Task: estimate the RPBE//r2SCAN+rVV10 result for copper (111) surface, bare before adsorption, with 4.6 × 10¹⁴ Cl atoms/cm² adsorbed (surface unit cell of 0.66 nm²) (remark: r2SCAN+rVV10 missed its lab check on level shifts).
Answer: Φ 4.99 eV and work-function difference, modified minus unmodified surface 0.33 eV

Q: What does rev-vdW-DF2 give for SiH-covered Mo(321) (1.11 nm² surface supercell)?
A: The work function for an areal density of 7.2 adsorbates per nm² is 4.78 eV, the average Bader charge per adsorbate at a coverage of 7.2 nm⁻² is -0.27 e, the work function for an areal density of 9.0 adsorbates per nm² is 4.74 eV, the average Bader charge per adsorbate at a coverage of 9.0 nm⁻² is -0.23 e, the work function for an areal density of 10.8 adsorbates per nm² is 4.72 eV and the average Bader charge per adsorbate at a coverage of 10.8 nm⁻² is -0.19 e.

Task: estimate the rev-vdW-DF2 result for an adlayer of NO on Ru(0001) (1.02 nm² cell) (remark: lies above a mixture of thinner and denser layers in rev-vdW-DF2).
Answer: work function for an areal density of 5.9 adsorbates per nm² 6.42 eV and average Bader charge per adsorbate at a coverage of 5.9 nm⁻² -0.55 e